Calculated properties

formula	symmetry	theory	enthalpy of formation [eV atom⁻¹]
Au3Ge	#59	PBEsol	0.03